Simulation summary

Ge–Si oxidation reaction between HO₂⁻ and the Ge(SiH₃)(OH)₂–SiH₃ molecular cluster model of SiGe in aqueous solution, no additional explicit water molecules, 1 M etchant, stepwise oxidation | PBE0-D3(BJ)/SMD//B3LYP-D4 (remark: this method missed its lab check; no saddle was found, so a constrained structure stands in for it; with so few waters the separated reactants lie too high, so the etchant seems too reactive) | Gibbs free energy of TS2 (Ge–Si bond cleavage) relative to the separated reactants at 25 °C: -17.1 kJ/mol
the reaction SiH4* → SiH3* + H* on Rh(111) precovered with 4.0 Cl per nm², 1.01 nm² cell | r2SCAN+rVV10//rev-vdW-DF2 (remark: the same calculation in rev-vdW-DF2 missed its lab check on clean surfaces' barriers; an adsorbed state may be short-lived; no saddle was found on the path; the slab's lower magnetic state isn't used; further bonds break past the saddle) | maximum energy along the proposed path relative to the separately adsorbed products: 2.22 eV
the reaction SiFI2* → SiI2* + F* on Si-terminated PtSi(011) (axes b < a < c) | rev-vdW-DF2 (remark: not checked against measurements) | reaction energy with each species adsorbed separately: -0.44 eV
c-[CCHCH(O)CHCH]* → CHCH(O)CHCHC* on W(110) | rev-vdW-DF2 (remark: not checked against measurements) | reaction energy with each species adsorbed separately: -0.57 eV